Computed values

HfZrO4 [P21], S on O's site, an ordered alloy, on the 2a site with 2 Zr + 1 Hf + 1 O neighbours at a mean 2.21 Å by r2SCAN meta-GGA => distance from the S atom to its nearest neighbour, O (charge +6) 1.56 Å, displacement of the S atom from the lattice site (charge +6) 1.41 Å